Simulation summary

Within HSE06, interstitial Ca in glassy N₅₇.₁₄Si₄₂.₈₆ (site average) (remark: this method failed its lab check in oxides; a learned potential made the glass; the carrier often lies away from the defect) is found to have a (2+/+) defect level above the top of the valence band of 2.34 eV, a (2+/+) defect level below the bottom of the conduction band of 1.87 eV, a (+/0) defect level above the top of the valence band of 2.22 eV, a (+/0) defect level below the bottom of the conduction band of 1.99 eV, a (2+/0) defect level above the top of the valence band of 2.28 eV and a (2+/0) defect level below the bottom of the conduction band of 1.93 eV. H on O's site in amorphous La2Si2O7 (mean over sites) was studied in HSE06 (remark: this method failed its lab check; a learned potential made the glass), where its (+/0) defect level above the top of the valence band equals 5.08 eV, its (+/0) defect level below the bottom of the conduction band equals 0.76 eV, its (0/−) defect level above the top of the valence band equals 3.90 eV, its (0/−) defect level below the bottom of the conduction band equals 1.93 eV, its (+/−) defect level above the top of the valence band equals 4.49 eV and its (+/−) defect level below the bottom of the conduction band equals 1.34 eV. As on the Si site in glassy O₄₅.₄₅Hf₁₈.₁₈Si₁₈.₁₈N₁₈.₁₈ (site average) was studied in HSE06 (remark: this method failed its lab check in oxides; a learned potential made the glass), where its (+/0) defect level above the top of the valence band equals 2.98 eV, its (+/0) defect level below the bottom of the conduction band equals 1.41 eV, its (0/−) defect level above the top of the valence band equals 1.12 eV, its (0/−) defect level below the bottom of the conduction band equals 3.26 eV, its (+/−) defect level above the top of the valence band equals 2.05 eV and its (+/−) defect level below the bottom of the conduction band equals 2.34 eV. Vanadium on the Si site in glassy O₆₆.₆₇Si₃₃.₃₃ (site average) was studied in HSE06 (remark: this method failed its lab check; a learned potential made the glass; HSE06 spreads holes too much in silica), where its (+/0) defect level above the top of the valence band equals 2.54 eV, its (+/0) defect level below the bottom of the conduction band equals 4.95 eV, its (0/−) defect level above the top of the valence band equals 4.80 eV and its (0/−) defect level below the bottom of the conduction band equals 2.69 eV.